{"formula": "BaI2 (barium iodide)", "sg": "P-3m1", "xc": "LDA", "computed direct gap E_g,dir [eV]": 3.675}
{"formula": "cubic gallium phosphide", "xc": "GW (G₀W₀@PBE)", "computed direct gap E_g,dir [eV]": 2.326, "lab value": "smallest direct gap = 2.9 eV"}